Computed values

Task: estimate the r²SCAN result for the (010) surface of La2MnNiO6 (P21/c) (8.1 Å film).
Answer: ionization potential (IP) 5.39 eV

Task: estimate the r²SCAN+SOC result for Ti at the Y position in tetragonal yttrium scandium telluride (Y2ScTe2) (P4/mbm, #127) (substituted fraction x = 1/12).
Answer: near-Fermi-level density of states (DOS, window half-width ≈ 0.4 eV) 0.868 states/eV per atom

Task: estimate the HSE06 result for Zn at the Ga position (site 1 of 2) in monoclinic Ga2Al3P3Sb2 (Cm, #8) (substituted fraction x = 1/6).
Answer: computed widest band gap in the vicinity of the Fermi level 1.093 eV and computed electronic gap between occupied and empty levels 0.000 eV

Q: What does r²SCAN give for monoclinic cesium potassium lithium antimonide (CsK3Li2Sb2) (Pm, #6)?
A: The electron effective mass is 0.22 m₀.

Q: What does HSEsol give for the (100) facet of tetragonal Cs2PbCl2At2 (I4/mmm, #139) (14.1 Å slab)?
A: The ionization potential (IP) is 5.60 eV.

Task: estimate the HSE06 result for the (100) facet of tetragonal Li2AgAsS4 (I-42m, #121) (5.5 Å slab).
Answer: specific surface energy 0.39 J/m2

Q: What does HSE06 give for Ag3PSe4 (I-42m)?
A: The enthalpy of formation is -0.20 eV per atom.

Task: estimate the SG4 result for the (100) surface of Y3CBi (P4/mbm) (10.3 Å film) (remark: doubtful: it includes the strain energy of another functional's geometry).
Answer: specific surface energy 1.20 J/m2